Nd₄Ti₃SnO₁₄ in R3̄m, #166 by r2SCAN (remark: 4f moments left out) => magnetic moment 0.00 μB per atom
BaIrGa₃ in Imma, #74 by r2SCAN => magnetic moment 0.00 μB per atom
BeZn₈In₇P₈S₈ in R3m, #160 by B3LYP => magnetic moment 0.00 μB per atom
Nb₂Co in I4/mcm, #140 by r2SCAN => magnetic moment 0.00 μB per atom
Mn₂Co₃Si in Cmmm, #65 by r2SCAN => magnetic moment 1.52 μB per atom
Cu2MgSnS4 in I-42m by r2SCANh => magnetic moment 0.00 μB per atom
Ca3GaN3 in P63/m by r2SCAN => magnetic moment 0.00 μB per atom
Zr4O5N2 in I4cm by HSE06 => magnetic moment 0.00 μB per atom
Ba₃P₄ in Fdd2, #43 by r2SCAN+rVV10 => magnetic moment 0.00 μB per atom
TiMoTc₂ in Fm3̄m, #225 by r2SCAN => magnetic moment 0.00 μB per atom
tin tetraiodide (SnI₄) in P2₁/c, #14 by r2SCAN+rVV10 => magnetic moment 0.00 μB per atom
Al₅Se₈ in F4̄3m, #216 by PBEsol => magnetic moment 0.00 μB per atom
BaIn in P6₃/mmc, #194 by r2SCAN+rVV10 (remark: the magnetic order is undecided) => magnetic moment 0.00 μB per atom
FeNiSi in Pnma, #62 by r2SCAN+rVV10 => magnetic moment 0.00 μB per atom
RbSmO₂ in R3̄m, #166 by r2SCAN (remark: 4f moments left out) => magnetic moment 0.00 μB per atom
MnZnBi in P2₁/m, #11 by r2SCAN (remark: the magnetic order is undecided) => magnetic moment 0.00 μB per atom
WCu₃Si₈P₁₂ in P1, #1 by r2SCAN => magnetic moment 0.00 μB per atom
magnesium chromate (MgCrO₄) in Cmcm, #63 by r2SCAN => magnetic moment 0.00 μB per atom
Gd₂Si in I4/mcm, #140 by r2SCAN => magnetic moment 5.48 μB per atom
AgMg2GaTe4 in Pmn21 by r2SCAN => magnetic moment 0.00 μB per atom
Ru₅Ir₇ in Cm, #8 by r2SCAN => magnetic moment 0.00 μB per atom
Cu₃ZrSe₃ in R3̄, #148 by r2SCAN+rVV10 (remark: the magnetic order is undecided) => magnetic moment 0.14 μB per atom
CuAlP2S6 in R3 by r2SCAN => magnetic moment 0.00 μB per atom
Sr₈Sb₄OF₂ in I4/mmm, #139 by r2SCAN+rVV10 => magnetic moment 0.00 μB per atom
Ag₂₄ReP₂₃S₂₄ in P1, #1 by r2SCANh => magnetic moment 0.00 μB per atom
CeIrGa in Pnma, #62 by r2SCAN (remark: the magnetic order is undecided) => magnetic moment 0.08 μB per atom
rhombohedral perovskite barium cerate by r2SCAN => magnetic moment 0.00 μB per atom
CsPrZnSe₃ in Cmcm, #63 by r2SCAN+rVV10 (remark: 4f moments left out) => magnetic moment 0.00 μB per atom
Sc₂ZrO in Cmmm, #65 by r2SCAN => magnetic moment 0.00 μB per atom
LiCa₇V₈O₁₆ in C2/m, #12 by HSE06 => magnetic moment 0.00 μB per atom
NaSbF4 in P21/c by r2SCAN+rVV10 => magnetic moment 0.00 μB per atom
ScMg₂Cu in Cmcm, #63 by r2SCAN => magnetic moment 0.00 μB per atom